DFT results

MgGaAlSe2STe (P1) by PBEsol -> V/N 25.8 A^3/atom
MgCd2ZnS4 (P-42m) by PET-OMAD-S (machine-learned potential) -> V/N 22.7 A^3/atom